At the GGA-PBEsol level, a niobium substitutional on titanium (Nb_Ti) in N₃Ti₂Zr (I4/mmm) (1 of 10 replaced) shows a substitution energy of 1.23 eV.
At the PBE+D3(BJ) level, Sb substituting for Sn in TiSnSe4 (P3m1) (1 in 4) shows a substitution energy of 0.64 eV.
According to MACE-MPA-0+D3(BJ) (machine-learned potential), a germanium substitutional on gallium (Ge_Ga) in AlGaIn₂O₆ (P6̄m2) (1 of 4 replaced) has a substitution energy of 1.18 eV.
At the GGA-PBEsol level, an aluminum substitutional on silicon (Al_Si) in FeSi-type RuSi (P2₁3) (1 of 16 replaced) shows a substitution energy of 0.26 eV.
At the PET-OMat-S (machine-learned potential) level, a cobalt substitutional on platinum (Co_Pt) in MnNi₉Pt₂ (P2/m) (1 of 4 replaced) shows a substitution energy of 0.36 eV.
According to GGA-PBE, a gallium substitutional on silicon (Ga_Si) (next to 3 C) in ordered Si₂.₅Ge₀.₅C₂ (Cm) (1 of 15 replaced) has a substitution energy of 0.52 eV.
At the MACE-MPA-0 (machine-learned potential) level, a chlorine substitutional on selenium (Cl_Se) (site 1 of 3) in Ga₃InSSe₃ (P3m1) (1 of 12 replaced) (remark: doubtful: it includes the strain energy of another functional's geometry) shows a substitution energy of -0.08 eV.
According to MACE-MPA-0 (machine-learned potential), Sn substituting for Al in La3AlC (Pm-3m) (1 in 8) has a substitution energy of -1.51 eV.
At the PBE+D3(BJ) level, a chlorine substitutional on sulfur (Cl_S) (6-fold site) in S₃Sb₂ (R3̄m) (-0.5% biaxial strain in the (0001) plane, 1/21 doping) shows a substitution energy of 0.24 eV.
According to GGA-PBE, a zinc substitutional on silicon (Zn_Si) (next to 4 Co) in Co₂NiSi₆ (P3̄m1) (1 of 24 replaced) (remark: doubtful) has a substitution energy of 1.19 eV.
At the LDA level, a niobium substitutional on tantalum (Nb_Ta) in LiNbO3-type LiO₃Ta (1 of 8 replaced) (remark: doubtful: it includes the strain energy of another functional's geometry) shows a substitution energy of 0.85 eV.
At the MACE-MPA-0 (machine-learned potential) level, a copper substitutional on zirconium (Cu_Zr) in ordered Hf₀.₅Zr₀.₅O₂ (I4₁/a) (1 of 4 replaced) shows a substitution energy of 10.77 eV.
At the GGA-PBE level, a copper substitutional on zinc (Cu_Zn) (site 2 of 2) in CdMgO₄Zn₂ (Cm) (1 of 8 replaced) shows a substitution energy of 2.41 eV.
According to r²SCAN, Zn substituting for Pt in Pt (Fm-3m) (1 in 27) has a substitution energy of -1.62 eV.
According to PBE+D3, a chlorine substitutional on tellurium (Cl_Te) in ordered SnS₁.₅Te₀.₅ (R3̄m) (1 of 4 replaced) has a substitution energy of -1.18 eV.
According to PET-MAD-S 1.6+D3(BJ) (machine-learned potential), a germanium substitutional on gallium (Ge_Ga) in Cu₂GaInSe₄ (I4̄) (1 of 4 replaced) has a substitution energy of 1.65 eV.
According to r²SCAN, a strontium substitutional on barium (Sr_Ba) in AcBa₃ (P6₃/mmc) (1 of 18 replaced) has a substitution energy of -0.03 eV.
According to r²SCAN, an arsenic substitutional on phosphorus (As_P) (site 2 of 3) in Mo₄NbP₆Ta (Cm) (1 of 12 replaced) has a substitution energy of 0.86 eV.
At the rev-vdW-DF2 level, a bismuth substitutional on silicon (Bi_Si) in ordered TaSi₀.₅Ge₀.₅ (Imm2) (1 of 8 replaced) (remark: doubtful: it includes the strain energy of another functional's geometry) shows a substitution energy of 2.49 eV.
At the optB88-vdW level, an antimony substitutional on ruthenium (Sb_Ru) in 4H-BaO₃Ru (1 of 8 replaced) (remark: doubtful: it includes the strain energy of another functional's geometry) shows a substitution energy of 0.71 eV.
At the PBE+D3 level, a carbon substitutional on nitrogen (C_N) (site 2 of 4) in α-N₄Si₃ (1 of 16 replaced) (remark: doubtful: it includes the strain energy of another functional's geometry) shows a substitution energy of 3.27 eV.
At the r²SCAN+SOC level, an indium substitutional on silver (In_Ag) in B11 AgZr (P4/nmm) (1 of 16 replaced) (remark: doubtful: it includes the strain energy of another functional's geometry) shows a substitution energy of -0.08 eV.
According to LDA, a selenium substitutional on sulfur (Se_S) (next to 2 Sn and 1 Zr) in S₄SnZr (P2/m) (1 of 16 replaced) (remark: doubtful: it includes the strain energy of another functional's geometry) has a substitution energy of 0.40 eV.
At the GGA-PBE level, a selenium substitutional on phosphorus (Se_P) in zinc blende GaP (1 of 16 replaced) shows a substitution energy of 0.76 eV.
At the WC level, Ti substituting for B in w-BN (P63mc) (1 in 24) (remark: doubtful: it includes the strain energy of another functional's geometry) shows a substitution energy of 5.47 eV.
At the PET-OMAD-S (machine-learned potential) level, I substituting for Te (3-fold site) in a sheet of GeIn2Te4 (1 in 16) shows a substitution energy of -0.80 eV.
At the GGA-PBEsol level, a magnesium substitutional on cadmium (Mg_Cd) in CdGeP₂ chalcopyrite (1 of 8 replaced) shows a substitution energy of -0.84 eV.
According to GGA-PBEsol, a magnesium substitutional on nickel (Mg_Ni) in KNi₂Se₂ (I4/mmm) (1 of 10 replaced) has a substitution energy of -1.24 eV.
According to PET-OMAD-S (machine-learned potential), a tungsten substitutional on niobium (W_Nb) in B₄MoNb (P6/mmm) (1 of 4 replaced) has a substitution energy of 1.80 eV.
According to PET-OMat-S (machine-learned potential), a chromium substitutional on niobium (Cr_Nb) in ordered Ta₀.₅Nb₀.₅C (P4/mmm) (1 of 8 replaced) has a substitution energy of 1.65 eV.
According to r²SCAN+rVV10, a phosphorus substitutional on oxygen (P_O) (site 3 of 3) in ordered Ge₀.₂₅Sn₀.₇₅O₂ (Immm) (1 of 16 replaced) (remark: doubtful: it includes the strain energy of another functional's geometry) has a substitution energy of 6.62 eV.
According to LDA, Si substituting for As in rock-salt SnAs (Fm-3m) (1 in 16) has a substitution energy of 0.81 eV.